Relaxed structures from a DFT study of these cases:
- a Si dangling bond (backed by three N) with added Br near the interface of Si3N4 on the polar faces of GaN
- a Si dangling bond (backed by three N) near the interface of Si3N4 on the polar faces of GaN

They can include metastable forms and reference structures, such as a clean host or a free molecule. Learned potentials proposed many of the starting structures, and made any amorphous part.

A periodic cell (BrGa75H20N146Si50), relaxed in r2SCAN:
292
Lattice="11.4786 0 0 -0.4415 11.4701 0 -0.2932 -0.2245 23.9293" pbc="T T T"
H 7.285 10.229 0.03
H 5.304 8.241 0.093
N 10.161 1.232 0.445
N 0.033 6.628 0.537
N 9.184 4.403 0.683
N 1.683 0.428 0.845
N 6.99 1.958 0.802
N 3.84 2.703 0.835
N 0.768 3.565 0.832
N 6.144 4.938 0.806
N 10.535 9.632 0.787
N 4.3 11.082 0.774
N 3.062 5.774 0.898
N 8.293 7.359 0.945
N 2.169 8.86 0.857
N 7.428 10.393 1.016
N 5.26 8.14 1.103
Ga 8.738 2.494 1.254
Ga 10.133 7.835 1.349
Ga 9.236 10.975 1.322
Ga 6.531 0.255 1.437
Ga 0.403 1.679 1.359
Ga 10.956 4.872 1.416
Ga 4.755 6.276 1.443
Ga 1.784 7.029 1.374
Ga 0.833 10.18 1.394
Ga 3.372 0.893 1.456
Ga 5.683 3.135 1.455
Ga 2.587 4.079 1.47
Ga 7.858 5.558 1.478
Ga 7.025 8.627 1.642
Ga 3.887 9.376 1.577
N 0.356 1.742 3.337
N 8.795 2.502 3.272
N 10.967 4.83 3.337
N 10.106 7.844 3.314
N 9.219 10.94 3.304
N 6.532 0.19 3.399
N 3.473 0.947 3.408
N 5.651 3.25 3.396
N 2.57 3.997 3.413
N 7.877 5.548 3.394
N 4.817 6.31 3.415
N 1.692 7.091 3.362
N 0.808 10.123 3.368
N 7.019 8.617 3.531
N 3.891 9.38 3.481
Ga 1.679 0.449 3.992
Ga 10.094 1.237 3.995
Ga 7.015 1.986 3.97
Ga 3.892 2.73 4.043
Ga 0.802 3.508 4
Ga 9.213 4.263 3.988
Ga 6.104 5.025 4.037
Ga 3.022 5.804 3.991
Ga -0.052 6.599 4.02
Ga 8.363 7.328 4.044
Ga 2.105 8.862 4.049
Ga 10.526 9.646 3.982
Ga 7.46 10.438 4.032
Ga 5.226 8.085 4.077
Ga 4.344 11.17 4.083
N 7.008 1.984 5.938
N 9.215 4.271 5.937
N 10.525 9.646 5.941
N 1.685 0.457 5.964
N 10.093 1.223 5.958
N 3.898 2.742 5.988
N 0.807 3.509 5.955
N 6.116 5.029 5.974
N 3.018 5.803 5.955
N -0.068 6.58 5.966
N 8.347 7.339 5.979
N 5.224 8.095 6.009
N 2.12 8.874 5.991
N 7.453 10.42 5.978
N 4.343 11.166 6.02
Ga 6.559 0.211 6.617
Ga 3.44 0.966 6.633
Ga 0.378 1.732 6.627
Ga 8.764 2.49 6.59
Ga 5.672 3.24 6.598
Ga 2.573 4.023 6.606
Ga 10.978 4.787 6.594
Ga 7.885 5.548 6.574
Ga 4.781 6.297 6.606
Ga 1.709 7.082 6.602
Ga 10.106 7.877 6.611
Ga 7.004 8.624 6.583
Ga 3.89 9.372 6.619
Ga 0.802 10.153 6.631
Ga 9.217 10.912 6.619
N 8.758 2.496 8.54
N 5.665 3.235 8.547
N 10.99 4.789 8.544
N 7.879 5.563 8.507
N 1.715 7.087 8.54
N 6.996 8.627 8.525
N 6.545 0.195 8.572
N 3.44 0.967 8.584
N 0.387 1.728 8.599
N 2.574 4.018 8.562
N 4.786 6.287 8.551
N 10.11 7.905 8.557
N 3.889 9.357 8.556
N 0.813 10.151 8.598
N 9.214 10.91 8.575
Ga 9.204 4.299 9.131
Ga -0.056 6.599 9.141
Ga 8.333 7.353 9.122
Ga 5.232 8.082 9.14
Ga 10.085 1.227 9.199
Ga 6.992 1.98 9.192
Ga 3.895 2.75 9.219
Ga 0.83 3.513 9.244
Ga 6.126 5.016 9.159
Ga 3.011 5.799 9.2
Ga 2.131 8.859 9.224
Ga 7.443 10.396 9.191
Ga 4.313 11.141 9.178
Ga 1.703 0.444 9.29
Ga 10.544 9.681 9.29
N 8.343 7.376 11.034
N 10.061 1.242 11.136
N 9.196 4.34 11.052
N 6.139 4.985 11.107
N 3.002 5.801 11.142
N -0.062 6.632 11.057
N 5.243 8.047 11.075
N 4.272 11.094 11.111
N 6.992 1.962 11.156
N 3.894 2.756 11.171
N 0.823 3.525 11.239
N 2.143 8.832 11.178
N 7.429 10.394 11.156
N 1.715 0.429 11.271
N 10.552 9.744 11.318
Ga 6.473 0.156 11.704
Ga 8.772 2.564 11.697
Ga 10.958 4.866 11.653
Ga 7.869 5.622 11.713
Ga 4.794 6.251 11.7
Ga 10.09 7.897 11.726
Ga 6.996 8.587 11.698
Ga 3.929 9.282 11.748
Ga 5.666 3.218 11.773
Ga 1.673 7.049 11.811
Ga 3.489 0.965 11.863
Ga 0.347 1.71 11.855
Ga 2.599 4.051 11.917
Ga 9.124 11 11.869
Ga 0.926 10.102 12.009
H 3.776 1.127 13.445
H 0.197 1.512 13.39
N 6.096 -0.008 13.531
N 8.946 2.95 13.547
N 10.79 5.198 13.583
N 8.078 5.773 13.627
N 5.006 6.097 13.594
N 9.996 7.818 13.62
N 6.981 8.276 13.584
N 1.399 7.122 13.73
N 4.056 8.677 13.736
N 2.944 4.268 13.787
N 9.022 -0.008 13.924
N 5.574 3.132 13.854
N 1.562 9.81 13.948
H -0.02 4.532 14.002
H 6.544 3.381 14.082
Si 9.146 4.571 14.078
Si 8.4 7.415 14.138
H 4.261 9.613 14.121
Si 5.494 7.604 14.185
Si 4.549 4.641 14.343
Si -0.221 6.834 14.256
H 0.43 2.647 14.438
Si 2.379 8.331 14.469
H 9.316 10.963 14.477
Si 5.582 1.323 14.555
Si 6.953 11.175 14.599
Si 8.827 1.711 14.704
N 0.539 3.386 15.139
Si 2.163 3.89 15.25
Si 0.885 10.591 15.239
N 7.245 1.371 15.261
N 1.511 0.798 15.489
N 9.197 4.323 15.745
N 10.661 10.637 15.669
N 3.356 2.723 15.83
N 8.471 7.856 15.84
N 4.648 0.449 15.885
N 10.085 1.827 15.907
N 5.696 7.641 15.895
N 6.579 10.169 15.897
N -0.392 6.785 16.004
N 4.702 4.815 16.072
Si 10.605 3.451 16.166
N 2.794 8.031 16.152
Si -0.109 0.799 16.27
Si 3.012 1.162 16.264
H 9.041 5.113 16.357
N 1.939 5.243 16.372
Si 7.042 8.591 16.413
Si 9.802 7.582 16.888
Si 4.368 7.916 16.879
N 1.284 10.022 16.879
Si 5.266 10.854 16.892
H 6.412 2.052 17.041
Si 4.526 3.325 16.965
Si 0.494 5.744 17.137
Si 3.432 5.373 17.176
Si -0.365 10.192 17.29
N 4.241 9.571 17.494
N 11.071 4.2 17.604
Si 2.507 9.158 17.581
N 5.687 2.348 17.701
H 6.811 6.042 17.816
N 2.591 1.333 17.915
N 10.304 8.909 17.933
N -0.141 0.313 17.993
N 6.861 0.116 18.143
N 9.393 6.427 18.075
N 4.048 6.677 18.061
N 7.126 8.788 18.117
N 3.475 3.982 18.175
H 2.052 0.588 18.329
H 8.751 2.128 18.639
N 0.597 6.738 18.572
Si 7.921 5.987 18.781
Si 2.66 2.714 18.922
Si 7.393 10.372 18.855
Si 10.064 3.879 19.044
Si 5.923 1.258 19.122
N 9.646 2.2 19.117
N 8.358 4.424 19.33
N 2.094 8.841 19.312
Si 10.373 0.682 19.413
Si 10.562 6.504 19.36
N 8.992 10.674 19.493
Si 10.111 9.289 19.636
Si 6.515 8.152 19.653
Si 4.28 6.274 19.776
N 4.975 -0.069 19.921
Si 1.602 7.257 19.919
N 1.287 3.014 19.955
N 3.792 2.289 20.12
N 5.437 4.843 20.064
N 10.927 4.971 20.068
N 4.878 7.998 20.085
N 2.564 5.849 20.237
N 7.484 6.875 20.22
N 6.41 2.441 20.349
N 9.895 7.761 20.307
N 6.658 9.768 20.291
Si 7.104 4.017 20.401
N 2.139 0.304 20.497
Si 1.125 4.645 20.598
N -0.029 9.876 20.594
Si 1.716 10.048 20.567
Si 4.904 3.34 20.719
Si 4.789 9.741 20.748
Si 3.773 0.722 20.781
Si 1.132 1.586 21.047
N 10.991 0.929 21.134
H -0.387 10.686 21.115
N 0.703 7.355 21.547
Si 8.684 7.375 21.457
H 0.167 8.223 21.508
N 3.143 9.851 21.646
Si 7.263 10.094 21.899
N 8.364 0.285 22.144
N 7.36 4.265 22.171
N 0.778 4.823 22.312
N 8.222 8.758 22.308
N 4.555 3.556 22.402
N 9.537 6.02 22.355
N 5.529 10.126 22.375
H 7.562 0.824 22.492
N 4.066 0.898 22.463
Si 9.805 1.253 22.496
N 1.68 2.29 22.532
N 10.125 3.029 22.519
Br 5.154 6.588 22.455
Si -0.163 6.232 22.637
Si 8.976 4.39 22.834
Si 4.048 10.787 22.944
Si 3.427 2.362 23.042
Si 0.388 3.347 23.038
Si 5.824 4.546 23.012
H 10.168 9.393 23.695
H 1.96 8.643 23.766
H 7.924 7.298 23.865

A periodic cell (BrGa75H20N146Si50, charge +1, net moment 1 μB), relaxed in r2SCAN:
292
Lattice="11.4786 0 0 -0.4415 11.4701 0 -0.2932 -0.2245 23.9293" pbc="T T T"
H 7.295 10.25 0.03
H 5.378 8.271 0.067
N 10.164 1.241 0.44
N 0.037 6.633 0.53
N 9.185 4.409 0.679
N 1.692 0.438 0.837
N 6.992 1.973 0.789
N 3.839 2.707 0.825
N 0.764 3.571 0.821
N 6.145 4.968 0.785
N 2.188 8.871 0.841
N 10.546 9.641 0.779
N 4.308 11.088 0.773
N 8.299 7.371 0.936
N 3.066 5.788 1.047
N 7.441 10.414 1.015
N 5.303 8.162 1.077
Ga 8.741 2.498 1.253
Ga 10.131 7.85 1.345
Ga 9.248 10.987 1.321
Ga 6.538 0.27 1.434
Ga 0.399 1.675 1.356
Ga 5.69 3.147 1.444
Ga 10.95 4.876 1.413
Ga 1.72 7.097 1.395
Ga 0.839 10.195 1.39
Ga 3.38 0.886 1.458
Ga 2.559 3.997 1.481
Ga 7.872 5.57 1.471
Ga 4.849 6.316 1.458
Ga 3.913 9.384 1.566
Ga 7.059 8.655 1.65
N 0.364 1.75 3.33
N 8.8 2.51 3.266
N 10.972 4.837 3.331
N 1.703 7.092 3.349
N 10.116 7.851 3.307
N 9.23 10.947 3.3
N 6.539 0.2 3.394
N 3.479 0.956 3.404
N 5.655 3.263 3.381
N 2.576 4.016 3.4
N 7.88 5.558 3.385
N 4.816 6.32 3.402
N 0.819 10.127 3.359
N 7.03 8.627 3.533
N 3.903 9.384 3.467
Ga 1.685 0.456 3.995
Ga 10.1 1.245 3.997
Ga 7.022 1.994 3.97
Ga 3.907 2.734 4.044
Ga 0.797 3.513 4.005
Ga 9.214 4.269 3.988
Ga 6.114 5.029 4.039
Ga 3.03 5.812 4.017
Ga -0.055 6.603 4.024
Ga 8.371 7.336 4.048
Ga 2.119 8.879 4.05
Ga 10.534 9.654 3.984
Ga 7.47 10.452 4.037
Ga 5.239 8.103 4.083
Ga 4.354 11.178 4.082
N 7.011 1.993 5.932
N 0.815 3.516 5.949
N 9.22 4.278 5.931
N 10.532 9.652 5.937
N 1.691 0.462 5.96
N 10.099 1.23 5.954
N 3.902 2.75 5.98
N 6.119 5.038 5.968
N 3.025 5.81 5.957
N -0.059 6.586 5.96
N 8.354 7.344 5.976
N 5.231 8.099 6.005
N 2.128 8.878 5.983
N 7.459 10.428 5.977
N 4.348 11.171 6.014
Ga 6.564 0.218 6.62
Ga 3.446 0.971 6.635
Ga 0.384 1.736 6.631
Ga 8.768 2.496 6.593
Ga 5.677 3.247 6.602
Ga 2.578 4.027 6.616
Ga 10.983 4.792 6.597
Ga 7.892 5.554 6.578
Ga 4.791 6.305 6.617
Ga 1.713 7.09 6.611
Ga 10.112 7.884 6.615
Ga 7.013 8.632 6.588
Ga 3.897 9.378 6.623
Ga 0.808 10.158 6.634
Ga 9.224 10.919 6.622
N 8.762 2.5 8.538
N 5.668 3.24 8.544
N 10.995 4.793 8.541
N 7.883 5.567 8.505
N 1.719 7.091 8.541
N 7 8.631 8.524
N 6.55 0.199 8.57
N 3.446 0.972 8.58
N 0.392 1.732 8.596
N 2.578 4.022 8.562
N 4.791 6.291 8.552
N 10.115 7.909 8.555
N 3.893 9.361 8.554
N 0.819 10.154 8.596
N 9.22 10.913 8.574
Ga 9.208 4.302 9.134
Ga -0.052 6.602 9.146
Ga 8.338 7.357 9.125
Ga 5.237 8.087 9.146
Ga 10.089 1.231 9.201
Ga 6.997 1.984 9.195
Ga 3.9 2.754 9.224
Ga 0.834 3.517 9.249
Ga 6.131 5.019 9.164
Ga 3.015 5.803 9.207
Ga 2.136 8.863 9.23
Ga 7.448 10.401 9.194
Ga 4.318 11.145 9.182
Ga 1.709 0.448 9.293
Ga 10.549 9.685 9.294
N 8.346 7.378 11.035
N 10.065 1.244 11.135
N 9.2 4.341 11.052
N 6.143 4.986 11.108
N 3.006 5.802 11.144
N -0.058 6.634 11.058
N 5.246 8.049 11.076
N 4.275 11.095 11.111
N 6.995 1.964 11.156
N 3.898 2.758 11.172
N 0.827 3.527 11.238
N 2.147 8.834 11.179
N 7.432 10.396 11.155
N 1.719 0.432 11.27
N 10.556 9.746 11.317
Ga 6.478 0.157 11.707
Ga 8.775 2.566 11.699
Ga 10.961 4.868 11.656
Ga 7.872 5.624 11.715
Ga 4.798 6.253 11.703
Ga 10.094 7.9 11.729
Ga 6.999 8.589 11.701
Ga 5.67 3.22 11.777
Ga 1.676 7.051 11.815
Ga 3.933 9.284 11.753
Ga 3.493 0.966 11.865
Ga 0.35 1.712 11.857
Ga 2.602 4.052 11.921
Ga 9.127 11.003 11.873
Ga 0.93 10.104 12.011
H 3.782 1.127 13.447
H 0.201 1.516 13.391
N 6.098 -0.014 13.533
N 8.945 2.948 13.548
N 10.791 5.196 13.584
N 8.08 5.772 13.628
N 5.008 6.096 13.596
N 9.998 7.818 13.622
N 6.983 8.277 13.587
N 1.401 7.12 13.733
N 4.058 8.676 13.738
N 2.946 4.265 13.791
N 9.023 -0.01 13.924
N 5.577 3.13 13.855
N 1.564 9.81 13.948
H -0.018 4.531 14.004
H 6.547 3.378 14.086
Si 9.147 4.569 14.079
Si 8.402 7.415 14.138
H 4.264 9.612 14.123
Si 5.496 7.602 14.186
Si 4.553 4.639 14.345
Si -0.22 6.832 14.256
H 0.43 2.648 14.443
Si 2.381 8.33 14.469
H 9.318 10.961 14.477
Si 5.584 1.318 14.554
Si 6.955 11.169 14.601
Si 8.826 1.709 14.705
N 0.54 3.384 15.145
Si 0.885 10.589 15.238
N 7.245 1.366 15.264
Si 2.165 3.886 15.253
N 1.511 0.796 15.49
N 9.196 4.322 15.747
N 10.66 10.635 15.668
N 3.36 2.72 15.834
N 8.471 7.853 15.842
N 4.649 0.444 15.888
N 10.084 1.826 15.909
N 5.697 7.636 15.898
N 6.582 10.164 15.904
N -0.393 6.78 16.005
N 4.706 4.812 16.075
Si 10.604 3.449 16.168
N 2.797 8.031 16.155
Si -0.109 0.797 16.268
Si 3.013 1.158 16.262
H 9.039 5.113 16.357
N 1.941 5.237 16.381
Si 7.042 8.585 16.417
Si 9.802 7.578 16.887
Si 4.37 7.913 16.88
N 1.283 10.021 16.88
Si 5.267 10.85 16.893
H 6.418 2.044 17.044
Si 4.534 3.32 16.965
Si 0.492 5.741 17.136
Si 3.437 5.366 17.178
Si -0.367 10.189 17.287
N 4.245 9.566 17.505
N 11.067 4.199 17.609
Si 2.508 9.158 17.577
N 5.695 2.343 17.707
H 6.799 6.037 17.83
N 2.591 1.326 17.915
N 10.302 8.907 17.933
N -0.144 0.308 17.994
N 6.865 0.108 18.149
N 9.387 6.427 18.078
N 4.051 6.672 18.065
N 7.122 8.774 18.125
N 3.488 3.977 18.181
H 2.038 0.587 18.32
H 8.755 2.126 18.621
N 0.584 6.741 18.568
Si 7.918 5.986 18.784
Si 2.662 2.708 18.916
Si 7.392 10.361 18.859
Si 10.062 3.875 19.046
Si 5.932 1.252 19.125
N 9.638 2.196 19.121
N 8.356 4.425 19.339
N 2.096 8.835 19.311
Si 10.366 0.677 19.407
Si 10.555 6.501 19.359
N 8.989 10.666 19.501
Si 10.112 9.285 19.634
Si 6.514 8.138 19.662
Si 4.271 6.266 19.774
N 4.982 -0.077 19.931
Si 1.594 7.253 19.902
N 1.289 3.008 19.952
N 3.788 2.279 20.122
N 5.428 4.849 20.099
N 10.928 4.968 20.076
N 4.883 7.973 20.114
N 2.543 5.833 20.209
N 7.478 6.861 20.237
N 9.892 7.759 20.311
N 6.656 9.756 20.297
N 6.412 2.446 20.356
Si 7.093 4.031 20.399
N 2.136 0.294 20.495
Si 1.13 4.643 20.582
N -0.03 9.867 20.6
Si 1.714 10.039 20.565
Si 4.903 3.323 20.718
Si 3.77 0.712 20.775
Si 4.79 9.729 20.754
Si 1.128 1.578 21.037
N 10.986 0.928 21.132
H -0.387 10.68 21.117
N 0.709 7.356 21.547
Si 8.681 7.372 21.458
H 0.177 8.227 21.51
N 3.141 9.836 21.65
Si 7.258 10.083 21.903
N 8.362 0.275 22.15
N 7.332 4.324 22.173
N 0.799 4.827 22.318
N 8.203 8.738 22.326
N 4.554 3.523 22.405
N 9.542 6.02 22.358
N 5.528 10.114 22.384
H 7.561 0.811 22.504
N 4.055 0.882 22.462
Si 9.801 1.251 22.484
N 1.669 2.282 22.529
N 10.113 3.036 22.513
Br 4.704 6.503 22.51
Si -0.164 6.234 22.619
Si 8.966 4.402 22.831
Si 4.046 10.778 22.94
Si 3.415 2.341 23.03
Si 0.377 3.344 23.022
Si 5.789 4.561 22.989
H 1.967 8.657 23.748
H 10.18 9.404 23.687
H 7.932 7.332 23.858

A periodic cell (BrGa75H20N146Si50, charge +2), relaxed in r2SCAN:
292
Lattice="11.4786 0 0 -0.4415 11.4701 0 -0.2932 -0.2245 23.9293" pbc="T T T"
H 7.297 10.237 0.032
H 5.35 8.255 0.065
N 10.165 1.238 0.443
N 0.037 6.634 0.532
N 9.181 4.41 0.681
N 6.99 1.971 0.787
N 3.839 2.708 0.834
N 0.766 3.572 0.829
N 6.14 4.969 0.788
N 2.182 8.866 0.848
N 10.544 9.64 0.783
N 4.305 11.087 0.777
N 1.69 0.44 0.88
N 3.068 5.784 0.943
N 8.3 7.369 0.942
N 7.436 10.405 1.017
N 5.285 8.142 1.073
Ga 8.737 2.5 1.262
Ga 9.244 10.981 1.329
Ga 6.541 0.268 1.441
Ga 0.392 1.694 1.37
Ga 10.952 4.88 1.42
Ga 1.768 7.052 1.383
Ga 10.135 7.846 1.353
Ga 0.838 10.175 1.397
Ga 3.392 0.898 1.474
Ga 5.689 3.148 1.453
Ga 2.579 4.062 1.476
Ga 7.863 5.571 1.479
Ga 4.782 6.295 1.466
Ga 7.04 8.641 1.649
Ga 3.907 9.374 1.57
N 0.362 1.748 3.337
N 8.799 2.509 3.27
N 10.971 4.837 3.336
N 10.114 7.851 3.313
N 9.228 10.947 3.304
N 6.539 0.2 3.397
N 3.478 0.954 3.413
N 5.656 3.262 3.388
N 2.575 4.01 3.409
N 7.88 5.556 3.391
N 4.82 6.319 3.417
N 1.699 7.096 3.357
N 0.818 10.131 3.363
N 7.026 8.625 3.533
N 3.903 9.383 3.471
Ga 1.685 0.456 4.002
Ga 10.096 1.243 4
Ga 7.02 1.994 3.975
Ga 3.902 2.739 4.047
Ga 0.803 3.516 4.006
Ga 9.215 4.27 3.991
Ga 6.112 5.032 4.044
Ga 3.027 5.813 4.006
Ga -0.05 6.605 4.024
Ga 8.369 7.335 4.048
Ga 2.118 8.871 4.049
Ga 10.532 9.652 3.985
Ga 7.468 10.447 4.036
Ga 5.237 8.096 4.086
Ga 4.355 11.174 4.085
N 7.012 1.991 5.938
N 9.22 4.277 5.937
N 10.533 9.652 5.941
N 1.691 0.462 5.967
N 10.1 1.23 5.958
N 3.903 2.749 5.988
N 0.815 3.514 5.956
N 6.12 5.035 5.976
N 3.024 5.809 5.96
N -0.061 6.585 5.966
N 8.354 7.344 5.979
N 5.23 8.1 6.012
N 2.128 8.879 5.988
N 7.46 10.426 5.978
N 4.348 11.171 6.019
Ga 6.566 0.216 6.617
Ga 3.447 0.971 6.634
Ga 0.384 1.736 6.631
Ga 8.769 2.496 6.592
Ga 5.678 3.246 6.602
Ga 2.578 4.029 6.612
Ga 10.983 4.792 6.596
Ga 7.892 5.554 6.577
Ga 4.788 6.303 6.612
Ga 1.714 7.088 6.606
Ga 10.112 7.883 6.612
Ga 7.012 8.63 6.585
Ga 3.897 9.377 6.622
Ga 0.809 10.158 6.634
Ga 9.224 10.918 6.619
N 8.764 2.499 8.542
N 10.997 4.792 8.546
N 7.885 5.567 8.509
N 1.721 7.09 8.545
N 7.002 8.63 8.526
N 6.551 0.198 8.573
N 3.447 0.973 8.586
N 0.394 1.731 8.602
N 5.67 3.239 8.551
N 2.58 4.021 8.568
N 4.791 6.29 8.557
N 10.116 7.909 8.558
N 3.894 9.36 8.559
N 0.821 10.156 8.602
N 9.222 10.914 8.574
Ga 9.209 4.301 9.129
Ga -0.051 6.602 9.14
Ga 8.339 7.357 9.121
Ga 5.239 8.087 9.139
Ga 10.091 1.231 9.198
Ga 6.999 1.982 9.19
Ga 3.901 2.754 9.218
Ga 0.834 3.516 9.243
Ga 6.133 5.02 9.157
Ga 3.017 5.802 9.201
Ga 2.137 8.862 9.223
Ga 7.452 10.399 9.185
Ga 4.321 11.145 9.173
Ga 1.71 0.449 9.291
Ga 10.55 9.684 9.285
N 8.348 7.379 11.036
N 10.069 1.245 11.138
N 9.201 4.34 11.053
N 6.145 4.987 11.11
N -0.057 6.634 11.06
N 5.248 8.047 11.078
N 4.278 11.095 11.11
N 6.998 1.96 11.158
N 3.901 2.758 11.181
N 0.83 3.528 11.246
N 3.009 5.799 11.153
N 2.148 8.832 11.182
N 7.438 10.392 11.151
N 1.727 0.435 11.285
N 10.558 9.745 11.317
Ga 10.959 4.869 11.649
Ga 6.485 0.15 11.694
Ga 8.778 2.564 11.694
Ga 7.877 5.625 11.704
Ga 4.803 6.253 11.694
Ga 10.094 7.901 11.721
Ga 7.002 8.59 11.695
Ga 3.935 9.283 11.74
Ga 5.68 3.221 11.764
Ga 1.676 7.051 11.804
Ga 3.505 0.964 11.853
Ga 0.35 1.714 11.859
Ga 2.604 4.047 11.903
Ga 9.132 11.001 11.861
Ga 0.927 10.104 11.996
H 0.2 1.53 13.397
N 6.101 -0.043 13.521
H 3.862 1.148 13.456
N 8.936 2.949 13.549
N 10.782 5.198 13.583
N 8.072 5.777 13.627
N 5.005 6.095 13.6
N 9.998 7.816 13.62
N 6.98 8.28 13.588
N 1.408 7.106 13.739
N 4.057 8.671 13.74
N 2.964 4.256 13.812
N 9.024 -0.012 13.923
N 5.581 3.129 13.864
H -0.03 4.529 13.996
N 1.555 9.794 13.951
H 6.556 3.361 14.089
Si 9.138 4.569 14.077
Si 8.4 7.419 14.137
H 4.264 9.611 14.115
Si 5.495 7.61 14.187
Si -0.227 6.828 14.258
H 0.43 2.662 14.436
Si 4.588 4.634 14.355
Si 5.571 1.296 14.514
Si 2.386 8.329 14.466
H 9.32 10.959 14.471
Si 6.957 11.161 14.591
Si 8.819 1.704 14.697
N 0.532 3.396 15.146
N 7.232 1.356 15.248
Si 0.878 10.581 15.24
Si 2.141 3.916 15.276
N 1.51 0.792 15.483
N 9.186 4.327 15.747
N 10.657 10.634 15.671
N 8.472 7.856 15.841
N 4.637 0.452 15.876
N 10.077 1.828 15.906
N 3.321 2.75 15.865
N 5.697 7.634 15.901
N 6.573 10.163 15.9
N -0.394 6.783 16.008
N 4.722 4.812 16.083
Si 10.59 3.452 16.167
N 2.806 8.039 16.158
Si -0.119 0.797 16.265
Si 3.007 1.154 16.253
H 9.032 5.122 16.353
N 1.944 5.256 16.394
Si 7.043 8.586 16.414
Si 9.8 7.582 16.889
Si 4.377 7.911 16.888
N 1.281 10.02 16.882
Si 5.267 10.858 16.884
H 6.42 2.029 17.027
Si 4.557 3.326 16.968
Si 0.481 5.747 17.144
Si 3.445 5.373 17.185
Si -0.37 10.193 17.291
N 4.24 9.569 17.506
N 11.065 4.201 17.605
Si 2.498 9.156 17.589
N 5.7 2.331 17.693
H 6.796 6.037 17.827
N 2.59 1.328 17.909
N 10.3 8.909 17.937
N -0.142 0.314 17.994
N 6.853 0.104 18.144
N 9.385 6.431 18.082
N 4.057 6.673 18.073
N 7.126 8.781 18.121
N 3.498 3.968 18.176
H 1.994 0.604 18.286
H 8.762 2.123 18.602
N 0.581 6.742 18.574
Si 7.915 5.984 18.782
Si 2.659 2.701 18.925
Si 7.394 10.367 18.857
Si 10.059 3.875 19.044
Si 5.922 1.251 19.125
N 9.638 2.197 19.115
N 8.354 4.423 19.332
N 2.093 8.834 19.313
Si 10.368 0.683 19.413
Si 10.553 6.5 19.367
N 8.988 10.673 19.495
Si 10.106 9.291 19.635
Si 6.523 8.152 19.654
Si 4.267 6.268 19.79
N 4.976 -0.072 19.924
Si 1.589 7.253 19.911
N 1.291 3.009 19.955
N 3.799 2.275 20.11
N 5.425 4.841 20.077
N 10.924 4.965 20.07
N 4.88 7.991 20.092
N 2.547 5.835 20.212
N 7.478 6.869 20.23
N 6.409 2.443 20.345
N 9.881 7.762 20.314
N 6.655 9.765 20.295
Si 7.11 4.013 20.405
N 2.131 0.3 20.486
Si 1.12 4.638 20.596
N -0.034 9.868 20.599
Si 1.711 10.043 20.565
Si 4.903 3.32 20.728
Si 3.764 0.71 20.781
Si 4.792 9.756 20.757
Si 1.123 1.578 21.046
N 10.984 0.927 21.132
H -0.394 10.677 21.123
N 0.693 7.348 21.533
Si 8.677 7.369 21.472
H 0.172 8.226 21.508
N 3.141 9.854 21.643
Si 7.258 10.095 21.907
N 8.359 0.282 22.152
N 7.338 4.301 22.167
N 0.783 4.821 22.313
N 8.2 8.746 22.317
N 4.552 3.535 22.403
N 9.537 6.018 22.354
Br 4.878 6.541 22.431
N 5.525 10.127 22.378
H 7.565 0.809 22.537
N 4.052 0.891 22.462
Si 9.799 1.253 22.501
N 1.667 2.278 22.535
N 10.114 3.033 22.514
Si -0.166 6.229 22.64
Si 8.968 4.395 22.84
Si 3.413 2.35 23.047
Si 0.376 3.345 23.037
Si 5.802 4.549 23.005
Si 4.047 10.788 22.952
H 10.181 9.402 23.691
H 1.967 8.647 23.757
H 7.929 7.319 23.865
